[PBE+D4] In5AlN6 (Cm), at 10 GPa: calculated bandgap energy = 0.4 eV
[SevenNet-l3i5 (machine-learned potential)] TiSiO4 (titanium orthosilicate) (P63mc): formation enthalpy = -2.9 eV/atom